Within transition-state theory on r²SCAN+rVV10 (no better than guessing on published processes), the initial uptake of bis(ethylcyclopentadienyl)ruthenium after the inhibitor butanoic acid (100 Pa; a layer with a one-molecule gap in each cell wherever it stays) on bare Ru(0001) versus amorphous Si3N4 with 4.3 NH2 and 4.3 NH per nm² (precursor at 10 Pa) (remark: this method missed its lab check on sticking probabilities; first steps on ideal surfaces, not a film's selectivity; one patch of a glass that a learned potential made; the slab has a lower form; this approach missed its lab check on selectivity; uptake on Ru(0001) is rough; uptake on Si3N4 may be too high) is found to have a log10[uptake rate on Ru(0001) / uptake rate on Si3N4] at 150 °C of 22.2 and a log10[uptake rate on Ru(0001) / uptake rate on Si3N4] at 250 °C of 17.9.